| formula | symmetry | functional | net moment with spins free to turn [μB per formula unit] |
|---|---|---|---|
| (H3O)Ru3O6(SO4)2 | R3m | r2SCAN+rVV10, by a search for non-collinear orders | 1.35 |
| calcium copper oxide CaCu3O4 | Pm-3n | r2SCAN+U, by a search for non-collinear orders | 0.00 |
| IrTeO6 | R-3 | r2SCAN, by a search for non-collinear orders | 0.00 |
| Fe2GeO5 | Pbam | r2SCAN+U, by a search for non-collinear orders | 0.00 |
| FeGaN2 | P3m1 | r2SCAN, by a search for non-collinear orders | 0.00 |
| Ca2Cu3Mn3Ti2Tc6O24 | R-3 | r2SCAN+U, by a search for non-collinear orders | 9.06 |
| CsTlFe2O4 | P1 | r2SCAN+rVV10, by a search for non-collinear orders | 0.00 |
| lithium manganese telluride Li4MnTe3 | P-3m1 | r2SCAN+rVV10, by a search for non-collinear orders | 0.00 |
| WO2 | Pmna | r2SCAN+U, by a search for non-collinear orders | 0.00 |
| LiFe3Mo2O8 | C2/m | r2SCAN+U, by a search for non-collinear orders | 2.13 |
| Fe3O(HPO4)2(OH)3 | Cm | r2SCAN+U+rVV10, by a search for non-collinear orders | 0.00 |
| CaIrO3-type Fe2O3 | - | r2SCAN+U, by a search for non-collinear orders | 0.00 |
| La2Tc2O7 | Fd-3m | r2SCAN, by a search for non-collinear orders | 0.00 |
| iron rhodium oxide Fe3RhO6 | Cm | r2SCAN+U, by a search for non-collinear orders | 0.00 |
| LaCu3AlTc3O12 | R-3 | r2SCAN+U, by a search for non-collinear orders | 2.04 |
| Hf-Mn-Co-Ga compound Hf4Mn3Co2Ga3 | C2/m | r2SCAN, by a search for non-collinear orders | 3.46 |